Computed values

Se2Te4Ti3 (P3m1, #156), sulfur substituting for selenium (SSe) (site 1 of 2), 1 in every 8 substituted | optB88-vdW | density of states within about 0.4 eV of the Fermi level: 0.448 states/eV per atom
HfTiCO (R3m) | PBEsol | density of states within about 0.4 eV of the Fermi level: 0.358 states/eV per atom
C2SiV (P63mc, #186), neutral vacant carbon site (Va_C) (next to 3 Si and 1 V), 32-atom supercell | LDA | density of states within about 0.4 eV of the Fermi level: 0.551 states/eV per atom
GePt2Si (Pm, #6), aluminum substituting for silicon (AlSi) (next to 2 Ge and 6 Pt), Al doping level: 25% | r²SCAN | density of states within about 0.4 eV of the Fermi level: 0.225 states/eV per atom